First-principles data

With PBEsol (partly with r2SCAN force constants) + T-matrix and Boltzmann transport, we obtain for a W_C center in 4H-carborundum (4H polytype, hexagonal (h) C site, charge +2, W relaxed off the site, like an interstitial beside a vacancy, no free-carrier scattering, 1e20 defects/cm³) (remark: the same calculation in r2SCAN missed its lab check on dopants that give free carriers; the defect's scattering is probably a little low; from a small supercell, whose images affect the defect strongly) an in-plane (⊥ c) lattice thermal conductivity at room temperature of 79.0 W/(m·K) and a lattice contribution to the thermal conductivity in the c direction at room temperature of 77.6 W/(m·K).